Calculated properties

Co4Al3Si (space group R3), -0.8% biaxial strain in the (0001) plane
functional: r2SCAN meta-GGA
net magnetization: 0.32 μB per atom

MnPTe₃ (space group R-3, No. 148)
functional: DFT (PBE)
net magnetization: 0.35 μB per atom

CoNiSi (space group F-43m, No. 216)
functional: DFT-LDA
net magnetization: 0.19 μB per atom

Cu₂FeSSe₂ (space group P3m1, No. 156), uniaxial [11-20] strain of +2%
functional: HSE06 hybrid DFT
net magnetization: 0.36 μB per atom

Li2CdMn3O8 (space group R-3m)
functional: HSE03
net magnetization: 0.64 μB per atom

LaCeH₆ (space group R-3m, No. 166), (11-20) in-plane biaxial strain of -2.4%
functional: DFT (PBEsol)
net magnetization: 0.13 μB per atom

TiWCo₄ (space group F-43m, No. 216)
functional: WC
net magnetization: 0.01 μB per atom

AgCrSSe (space group R3m), at 3 GPa
functional: SCAN
net magnetization: 0.75 μB per atom